Computed values

suspended 4-cation-layer-thick TiO<sub>2</sub> membrane cut parallel to the (101) plane of anatase (I41/amd), lateral cell dimensions optimized, as-cut areas used, no adsorbates; r2SCAN on r2SCAN+rVV10 geometries (remark: not checked against measurements; these methods wrongly put other TiO2 phases below rutile); energy difference ΔE relative to the bulk tetragonal rutile (P42/mnm) phase: 156.0 meV per cation; energy of the parent bulk crystal relative to bulk rutile (P42/mnm): -42.5 meV per cation